Simulation summary

Compound; Case; Functional; Remark; Mixing enthalpy ΔH_mix with respect to HfSn2SSe5 and HfSn2STe5 in the same 2D structure [meV atom⁻¹]
Sn2HfSTe2Se3; sheet; GGA-PBE; doubtful: it includes the strain energy of another functional's geometry; 5.463